First-principles data

NH3* + F* → NH2* + HF* on Ir(111) (7.8 F/nm² precoverage), slab cell with a surface area of 1.03 nm² by harmonic transition-state theory on r2SCAN+rVV10//rev-vdW-DF2 (remark: the same calculation in rev-vdW-DF2 missed its lab check on clean surfaces' barriers; a lower path, on which other bonds change too, may exist; may be too fast, as any rise to the separated fragments isn't counted) → lg(k_f/s⁻¹) at 200 °C, site-normalised, unit coverages -6.1, lg(k_f/s⁻¹) at 300 °C, site-normalised, unit coverages -2.7, lg(k_f/s⁻¹) at 400 °C, site-normalised, unit coverages -0.2
orthorhombic TaRuSi (tantalum ruthenium silicide) in Ima2, no. 46, after r2SCAN structural relaxation, unit cell with c < a < b by HSE06 + Boltzmann transport with a constant mean free path (remark: the same calculation in r2SCAN missed its lab check; so anisotropic that a polycrystal's value can lie far from the mean) → weak-field ordinary Hall coefficient at 295 K with the magnetic field along the a axis -8.93 ×10⁻¹⁰ m³/C, normal Hall coefficient at 295 K (low field along b, negative for n-type conduction) -7.83 ×10⁻¹⁰ m³/C, 295 K low-field ordinary Hall coefficient (B along c, electrons negative, holes positive) -6.32 ×10⁻¹⁰ m³/C, 295 K ordinary Hall coeff. (low field, avg. over directions, − for electrons, + for holes) -7.69 ×10⁻¹⁰ m³/C
bare NiAl(110), C atom (bonded to 3 H and N; one of 2 alike) of intact adsorbed SiH3(NMe2), coverage 1.08 per nm² by RPBE ΔSCF on r2SCAN+rVV10 geometries (remark: its lab check passed, but had no case like this) → C 1s XPS peak position on a Fermi-referenced binding-energy scale calibrated with one measured line 285.89 eV
an O vacancy near the interface of amorphous Al2O3 on amorphous In3GaZn2O8, 6.7 Å into the amorphous In3GaZn2O8 from interface 2, total charge +2, reaction: H in the O vacancy + H on a nearby anion → the vacancy + H2 by r²SCAN (remark: one path at one site in one model; the end differs between HSE06 and r2SCAN; only H's modes are counted; not checked against measurements) → forward-barrier shift from zero-point motion with hydrogen -0.110 eV, ZPE correction to the forward barrier (D) -0.078 eV, zero-point energy correction to the reverse barrier for hydrogen -0.092 eV, zero-point vibrational energy correction to the reverse activation barrier, deuterium isotope -0.065 eV, ΔZPE of reaction for H -0.018 eV, ZPE correction to the reaction energy (D) -0.013 eV
one Fe atom on free-standing monolayer GaS with one S vacancy in the upper face by RPBE on r2SCAN+rVV10 geometries (remark: not checked against measurements; a trap on the path costs more to leave; from below, a trap on the path costs more to leave; leaving the opening costs more) → penetration barrier from above, relative to the landing site 1.44 eV, activation energy for passing through the sheet from below, starting from the landing site 0.55 eV
β-Si3N4, vacancy–vacancy defect pair (v_{Si}–v_{N}), charge +1, spin 1, on the N site with 3 Si at a mean 1.73 Å, about C1 symmetry, nucleus: N with 3 Si at 1.73 to 1.75 Å, 2.61 Å from the atom with the most spin by HSE → spin-up minus spin-down p occupation in the atom's PAW sphere 0.064 electrons
a-InGaZnO4 cooled at a rate of 270 × 10¹² K/s, O atom (bonded to 1 In, 1 Ga and 1 Zn; 2.85 Å from the defect) at interstitial H (charge -1; as H on metal; nearest metals Zn at 1.6 Å, Zn at 2.0 Å, In at 2.7 Å, Ga at 2.8 Å and Zn at 3.1 Å) by HSE06 on r2SCAN geometries (remark: such values missed their lab check; a learned potential made the glass; usually not the lowest form at this charge; includes a lasting rearrangement of the glass; the sign means little, as η is near 1) → ¹⁷O QCC (C_Q) 4.61 MHz
O⁻ formation from gaseous ClOF by electron-induced ion-pair dissociation, leaving ClF⁺ by PBE0-D3(BJ)//ωB97X-D3(BJ) (remark: not checked against measurements) → 0 K thermochemical threshold energy 12.86 eV
Pt adatom on freestanding pristine h-BN monolayer, biaxially stretched by 6% by HSE06+rVV10 on r2SCAN+rVV10 geometries (remark: not checked against measurements) → through-plane migration barrier across the sheet from the landing site 3.53 eV
the gas-phase dissociative ionization e⁻ + MoO2ClBr → MoOClBr⁺ + O + 2 e⁻ by CCSD(T)//ωB97X-D3(BJ) (remark: not checked against measurements; some of this molecule's thresholds have a large triples correction) → 0 K thermochemical threshold energy 15.23 eV
gaseous Ga(allyl)Me2, name: (allyl)dimethylgallium by binary-encounter-Bethe (BEB) theory on Hartree-Fock orbitals with an ωB97M-V threshold (remark: not checked against measurements) → Maxwell-averaged electron ionisation rate coefficient ⟨σv⟩ at T_e = 2 eV 5.3e-16 m³/s, Maxwell-averaged electron ionisation rate coefficient ⟨σv⟩ at T_e = 3 eV 3.7e-15 m³/s, Maxwell-averaged electron ionisation rate coefficient ⟨σv⟩ at T_e = 5 eV 2.3e-14 m³/s, Maxwell-averaged electron ionisation rate coefficient ⟨σv⟩ at T_e = 10 eV 1.1e-13 m³/s
hexagonal MoC (molybdenum carbide) in P-6m2, no. 187, ruthenium diffusion via vacancies, substitutional on the Mo site, paired with V_Mo by r²SCAN → Bader charge on Ru at the saddle point 0.60 e, magnetic moment of Ru at the transition state 0.0 μB, relaxation volume at the saddle point -0.9 Å³, closest Ru-C contact in the saddle-point configuration 2.13 Å
In-Ga-Zn oxide (amorphous, 4:2:3 metal atomic ratio), hydroxyl's O at interstitial H (charge -1; with two electrons trapped on metals) by HSE06 ΔSCF on r2SCAN geometries (remark: a learned potential made the glass; without the cell's charged background, about 0.2 eV higher per unit of positive charge; most sites may ionize in a larger cell; some sites include a lasting rearrangement of the glass; most sites are probably less stable than at charge +1) → avg. ΔBE(O 1s) (3 sites bonded to 3 In, vs. mean O BE of the defect-free film) 1.03 eV, O 1s XPS binding energy shift from the oxygen average of the defect-free film, mean of the 4 sites coordinated to 1 In and 2 Zn 1.19 eV
gas-phase dissociation MoCpH(CO)2⁺ → MoH(CO)2 + Cp⁺ by ωB97M-V//ωB97X-D3(BJ) (remark: not checked against measurements) → dissociation energy D_0 5.63 eV
the aqueous cleavage of the Si-N bond of Si(NH2)2(OH)-NHSiH3 (a cluster model of silicon nitride) by HF2⁻ with NH4⁺, 3 further explicit waters, etchant at 1 mol/L, its parts already together, associative path by ωB97M-V/SMD//B3LYP-D4 (remark: this method missed its lab check) → G(product complex) − G(separated reactants) at 25 °C -54.7 kJ mol⁻¹
In2O3 (Ia-3) doped with hydrogen to 9.5×10²⁰ cm⁻³ (2.08% of the oxygen sites), periodic dopants in the neutral charge state, lattice vectors of the r2SCAN-relaxed undoped host, spin-orbit effects omitted by r²SCAN (remark: not checked against measurements) → band velocity renormalization v/v_undoped at the Fermi surface (corrected for Brillouin-zone folding) 0.89, fraction of spectral weight remaining in the unfolded band at the Fermi surface (FS) 91 %, proportion of the band's wavefunction weight on H sites at E = E_F 0.8 %, replaced-atom character of the undoped band at the Fermi surface 0.9 %
Zn substituting for Si at the Σ11 (113)[1-10] symmetric tilt grain boundary in fluorite CoSi2, 2.13 solute atoms per nm² by r2SCAN + Landauer transport (remark: this method missed its lab check on pure metals' clean boundaries; may not be converged) → excess specific resistance relative to the clean boundary -0.66 fΩ m², ASR (area-specific resistance) 1.33 fΩ m², mean electron reflectance 51.6 %, area-normalized Landauer conductance 0.3882 ×10¹⁵ S/m²
clean beta-phase Ga2O3(010) substrate after B2H6 adsorption, coverage 0.73 per nm², reacted: split into B2H5 (on O) and H (on Ga), 1 B-H bond opened by rev-vdW-DF2//r2SCAN+rVV10 (remark: not checked against measurements; the surface is metastable, as it has a lower form; other products may be lower) → energy of reactive adsorption from the gas phase, negative for exothermic adsorption -2.55 eV
wurtzite CdSe in P63mc, Sb on Cd's site by r2SCAN+rVV10 with HSE06 band edges (remark: a charge may not be stable; such peaks were too low in GaN) → peak emission energy E_em for electron capture at charge +2 (if radiative) 1.12 eV
clean TiN(100) surface, reaction [C4H9O3P]H* + MoF6 → [C4H9O3P]MoF5* + HF at a full inhibitor layer of butylphosphonic acid (bound by BuPO3H2 → PC4H10O3* + ½ H2; 5.6 per nm²), less one molecule per cell,, surface cell area 1.78 nm², p = 10 Pa by transition-state theory on r2SCAN+rVV10 (remark: not checked against measurements; from a constrained structure, not a true saddle; other bonds change too; the adsorbed precursor is ionized, so this holds only at about one per cell; the top may be a constrained point on the way into the layer; with estimated vibrations) → log10 of net reaction events per site per second at 250 °C, disregarding competing reactions 4.2, log10 of net reaction events per site per second at 400 °C, disregarding competing reactions 4.1, log10 of net reaction events per site per second at 550 °C, disregarding competing reactions 4.1
zinc-blende Si0.5Ge0.5 in F-43m, no. 216, hydrogen–vacancy defect pair (H_{i}–v_{Si}), ordered alloy, ground-state structure in each charge state by DD-r2SCAN (remark: not checked against measurements) → min eig(P_ij), elastic dipole tensor, q = +1, E_F − E_VBM = 0 (positive for expansion) -5.9 eV, P_2 (principal elastic dipole components ordered P_1 ≤ P_2 ≤ P_3, positive = expansive), q = +1, E_F = E_VBM -5.9 eV, highest principal component of the elastic dipole tensor, P_max (charge state +1, Fermi level at the valence band maximum, positive for expansion of the host) 7.9 eV
interstitial C near the interface of SiO2 on 4H-SiC(11-20), 0.9 Å into the amorphous SiO2 from interface 1, bonded to 1 C + 1 O at charge +2, bonded to 1 O at charge -2 by HISS (remark: one site in one model; one charge is only metastable; includes a wider rearrangement of the stack; the defect moves or rebonds away from this site; not converged with the cell's size; its depth differs with its charge; the same calculation in HSE06 missed its lab check) → E_t − E_v (0/-1), 4H-SiC 4.24 eV
amorphous In-Ga-Zn oxide (In:Ga:Zn = 1:2:1), O atom (neighbours Ga at 1.85 Å (which has 3 O), Ga at 1.91 Å (4 O), Ga at 2.04 Å (5 O); 2.05 Å from the defect) at an O vacancy holding one H (charge 0; as H on metal; the missing O was bonded to 2 Ga and 1 Zn; nearest metals Ga at 1.6 Å, Zn at 2.1 Å, Ga at 2.3 Å, Ga at 3.1 Å and Zn at 3.1 Å) by LAK on r2SCAN geometries (remark: not checked against measurements; a learned potential made the glass; this form is never the stable one in HSE06) → ¹⁷O Fermi contact term -37.1 MHz, smallest-magnitude ¹⁷O A-tensor principal component -28.4 MHz, intermediate-magnitude principal value of the ¹⁷O hyperfine tensor -28.6 MHz, largest-magnitude principal value of the ¹⁷O hyperfine tensor -54.2 MHz
In-Ga-Zn oxide (amorphous, 1:1:2 metal atomic ratio), O atom (bonded to 1 Ga and 2 Zn; 3.73 Å from the defect) at an O vacancy holding two H (charge +2; as one H on metal and a hydroxyl; the missing O was bonded to 3 In and 1 Zn; nearest metals Zn at 1.9 Å, In at 2.0 Å, In at 2.3 Å, In at 2.9 Å and Zn at 3.7 Å) by HSE06 on r2SCAN geometries (remark: such values missed their lab check; a learned potential made the glass; the sign means little, as η is near 1) → ¹⁷O QCC (C_Q) 4.66 MHz